According to r²SCAN, Hf2CoP [Pmmn] has a magnetic moment of 0.00 Bohr magnetons per atom. According to r²SCAN+rVV10, CsGaSbBr7 [Cm] has a magnetic moment of 0.00 Bohr magnetons per atom. According to r²SCAN, CaBeB2O5 [I-4] has a magnetic moment of 0.00 Bohr magnetons per atom. According to r²SCAN+D4, chalcopyrite CdGeAs2 [I-42d] has a magnetic moment of 0.00 Bohr magnetons per atom. According to PBE, KLiGaH5 [R3] has a magnetic moment of 0.00 Bohr magnetons per atom. According to r²SCAN, Ca2AuSb [Fm-3m] has a magnetic moment of 0.00 Bohr magnetons per atom. At the r²SCAN level, Mg3V2O8 [Cmce] shows a magnetic moment of 0.00 Bohr magnetons per atom. At the r²SCAN level, K2AcNb3O9 [P4/mmm] shows a magnetic moment of 0.00 Bohr magnetons per atom.